DFT results

Calculations on Lu2O2Se (lutetium oxyselenide) (P-3m1, #164) with HSE06 hybrid DFT yield a calculated E_gap of 3.0 eV. Calculations on Pb4ZnTeSe4 (I4/m, #87) with M05 yield a calculated E_gap of 1.3 eV.